Computed values

r2SCAN+rVV10 gives the (210) CdHg₃Se₄ surface (Pmn2₁) an E_surf of 0.30 J m-2. r2SCAN gives the (310) Mn₇YO₁₂ surface (Im3̄) an E_surf of 1.39 J m-2. r2SCAN predicts that the (211) surface of ZrPt8 (I4/mmm) has an E_surf of 2.07 J m-2. r2SCAN predicts that the (101̄0) Ru₃Hf₃SiAs₂ surface (P6̄2m) has an E_surf of 1.98 J m-2. r2SCAN+rVV10 gives the (211) surface of Cu2BeSnTe4 (I-4) (remark: may be polar) an E_surf of 0.58 J m-2. r2SCAN gives the (112) GaHf₂ surface (I4/mcm) an E_surf of 1.98 J m-2. r2SCAN predicts that the (001) Ti₄N surface (C2/m) has an E_surf of 2.13 J m-2. r2SCAN+rVV10 predicts that the (211) InHf₂ surface (I4/mcm) has an E_surf of 1.78 J m-2. r2SCAN+rVV10 gives the (110) ZnMgS₂ surface (Pna2₁) an E_surf of 0.66 J m-2. r2SCAN predicts that the (011̄5) TaLiTeO₆ surface (R3) has an E_surf of 1.36 J m-2. r2SCAN predicts that the (101) HgCuAgSiSe₄ surface (I4̄) has an E_surf of 0.30 J m-2. r2SCAN predicts that the (101̄) Ta₅HfC₅ surface (Cm) has an E_surf of 2.10 J m-2. r2SCAN predicts that the (101) Hg₃Zr₅ surface (I4/mcm) has an E_surf of 1.49 J m-2. r2SCAN predicts that the (100) Ga₂₆InN₂₇ surface (Fm3̄m) has an E_surf of 0.74 J m-2. r2SCAN+rVV10 gives the (102) Zn₂HgMgSe₄ surface (I4̄2m) an E_surf of 0.49 J m-2. r2SCAN predicts that the (112̄0) Ga₂Zn₃Cu₄ surface (R3̄m) has an E_surf of 1.21 J m-2.